Crystal  Symmetry  Case  Theory  Remark  Result
Ge2N2O (010) surface  Cmc21, #36  film thickness 5.8 Å  PBE  doubtful: it includes the strain energy of another functional's geometry  E_surf 1.44 J m-2
R8 Ge  R-3  -  optB86b-vdW  -  electronic density of states near the Fermi level (within about 0.4 eV) 0.147 states/eV per atom
CdHgSSe (11-20) surface  R3m, #160  film thickness 6.4 Å  HSE03  -  VBM depth below vacuum 6.00 eV
hexagonal lanthanum oxysulfide (11-20) surface  -  film thickness 8.1 Å  PBE  -  VBM depth below vacuum 4.22 eV